Simulation summary

Formula	Symmetry	Functional	States at the Fermi level [per eV per atom]
Ag2 Ge4 Nb1 Zr1	P4mm	DFT-r2SCAN	0.24
Ba2Zn4SnSi3	P-4m2	DFT-r2SCAN	0.15
ordered BaCuAs0.5P0.5	P-6m2	DFT-r2SCAN	0.10
SrLa3Au4	P4/mmm	DFT-r2SCAN	0.78
Ba8 Pd3 Pt1	R-3m	r2SCAN+rVV10	0.43
PtCrRhO6	P-31c	DFT-r2SCAN	0.53
Ba1 Cu2 Ir1	R-3m	DFT-r2SCAN	0.48
rocksalt ScO	-	DFT-r2SCAN	0.45